Calculated properties

1. hydroxylated α-cristobalite SiO₂(101) (single silanols, 4.9 OH/nm²), band of the Si-O stretch of OH bonded to Si (the lower in wavenumber of 2 such; one mode per cell) at the reacting site after the step O-H* + Mo(NtBu)2(NMe2)2 → O-Mo(NtBu)2(NMe2)* + HNMe2, 1.6 nm² cell: rev-vdW-DF2 (remark: such values missed their lab check in r2SCAN+rVV10; the product may have lower forms) wave number (harmonic) 877 cm^-1